First-principles data

Compound & Symmetry & Functional & Flatness of the equilibrium shape & Sphericity of the equilibrium shape \\
\hline
Al3BC3 & P63/mmc & DFT (r2SCAN) & 1 & 0.87 \\